Computed values

RuCs4O4 in #87, (001) facet, film thickness 11.8 Å by BEEF-vdW (remark: not the ground state) → magnetization M 0.22 μ_B/atom
NiCo3TaZr in #160 by DFT-LDA (remark: doubtful: the smearing may have much effect on the result) → magnetization M 0.00 μ_B/atom
MgCoO3 in R-3, (10-11) surface, 8.1 Å film by HSE06 hybrid DFT → magnetization M 0.40 μ_B/atom
Mn2BrI5 in #38 by r²SCAN+rVV10 → magnetization M 1.00 μ_B/atom
L12 Pb3U by GGA-PBEsol (remark: not the ground state) → magnetization M 0.64 μ_B/atom
HoVO4 in I41/amd, (110) surface, 5.0 Å film by HSE06 hybrid DFT → magnetization M 0.67 μ_B/atom
Fe5Rh in C2/m, (100) surface, 17.2 Å film by HSE06 hybrid DFT → magnetization M 2.64 μ_B/atom
Bi2MnMgS4Cl2 in #12 by r2SCAN meta-GGA (remark: not the ground state) → magnetization M 0.50 μ_B/atom
ZnMn2C, thin film exposing the (11-20) face, around 8 Å in thickness, indices relative to the ordered structure's axes, outermost Mn exchanged for Fe by r2SCAN meta-GGA → magnetization M 1.10 μ_B/atom
Ni3PdFe2Mn2 in #123, (110) facet, film thickness 9.3 Å by r2SCAN meta-GGA → magnetization M 2.07 μ_B/atom
Cu2Ni3Co in #31, (100) facet, film thickness 6.2 Å by GGA-PBEsol → magnetization M 0.59 μ_B/atom
Cu2CoAlTi in #63 by TM → magnetization M 0.17 μ_B/atom
Pt4NiGa in Cmmm by r2SCAN meta-GGA → magnetization M 0.23 μ_B/atom
AlFe2Cr in #123, (110) facet, film thickness 5.9 Å by GGA-PBEsol (remark: doubtful) → magnetization M 0.12 μ_B/atom
FeRh2Sn in I4/mmm by r2SCAN meta-GGA → magnetization M 1.04 μ_B/atom; vs expt.: saturation moment per atom = 0.925 μB (tetragonally distorted Heusler, 4.2 K)
NiPt8 in #139, (100) facet, film thickness 16.5 Å by GAM → magnetization M 0.39 μ_B/atom